formula  symmetry  system  theory  result
Sc5HfCu4  P4/mmm  -  GGA-PBEsol  DOS within ~0.2 eV of EF 0.810 states/eV per atom; Voigt–Reuss–Hill shear modulus 45.91 GPa; Hill-averaged Young's modulus 118.3 GPa; elastic stiffness c11 147.7 GPa; elastic stiffness c12 65.31 GPa; elastic stiffness c13 67.73 GPa
U2Ni2In  P4/mbm  +1.6% biaxial strain in the (001) plane  r²SCAN  DOS within ~0.2 eV of EF 1.844 states/eV per atom; spin polarization around the Fermi energy 57.10 %; maximum site-projected spin moment 1.740 Bohr magnetons
Zr5Te4  I4/m  -4.5% biaxial strain in the (001) plane  revTPSS  DOS within ~0.2 eV of EF 0.584 states/eV per atom
CoZnAl2  Cmcm  -  HSE03  DOS within ~0.2 eV of EF 0.157 states/eV per atom; spin polarization around the Fermi energy 23.56 %; maximum site-projected spin moment 1.186 Bohr magnetons
Mg3NbAu4  P4/mmm  -  HISS+SOC  DOS within ~0.2 eV of EF 0.336 states/eV per atom
ScZr4TiSi4  P4/m  -  r²SCAN  DOS within ~0.2 eV of EF 0.900 states/eV per atom; Voigt–Reuss–Hill shear modulus 90.80 GPa; Hill-averaged Young's modulus 221.9 GPa; elastic stiffness c11 247.9 GPa; elastic stiffness c12 76.02 GPa; elastic stiffness c13 85.30 GPa
Ru2Co2Cu  I4mm  -  PBEsol+SOC  DOS within ~0.2 eV of EF 1.282 states/eV per atom; maximum site-projected spin moment 0.537 Bohr magnetons; maximum magnitude of the site-projected orbital moment 0.021 Bohr magnetons
CoCu5Pd3  Imm2  -  TASK  DOS within ~0.2 eV of EF 0.503 states/eV per atom; spin polarization around the Fermi energy -43.31 %; maximum site-projected spin moment 2.178 Bohr magnetons